Calculated properties

With r²SCAN+rVV10, we obtain for Cs2GdTmS4 (P-3m1) an electron effective mass mn* (density of states) of 0.97 m0, an effective DOS Nc (T = 300 K) of 2.4e+19 per cm³, a ΔE to next CB (same spin) of 0.03 eV, an effective hole mass of 1.4 m0, a hole density-of-states effective mass of 3.8 m0 and an effective DOS Nv (T = 300 K) of 1.8e+20 per cm³.